First-principles data

| compound | symmetry | case | theory | result |
|---|---|---|---|---|
| Bi1 Sb1 Se3 | R3m | - | PBE+D3(BJ) | bulk modulus 41 GPa |
| Co3 Cu2 Ni1 | C2/m | (100) face, thickness t = 8.3 Å | GGA-PBE | magnetic moment 0.97 μB/atom |